First-principles data

ensemble Monte Carlo (on r2SCAN's valleys corrected by HSE06) gives orthorhombic AgInS2 (bands: hse06, direction: fastest, kelvin: 300, field: 100, length: 50) an electron vd,max of 1.99 10⁷ cm/s, a field strength at which the electron drift velocity rises to 90% of its maximum of 31 kV/cm, an electron peak-velocity field of 41 kV/cm, an electron drift velocity reduction from E_peak to 2E_peak of 33 %, an electron drift velocity vd at E = 100 kV/cm of 1.15 10⁷ cm/s and an average electron energy at 100 kV/cm of 1.021 eV.